Calculated properties

r2SCAN gives Pb2(CO3)F2 (Pbcn, orthorhombic) a distance to the next valence band of 0.11 eV.
r2SCAN+rVV10 predicts that C16H17N5O2 (Cc, monoclinic) has a distance to the next valence band of 0.00 eV.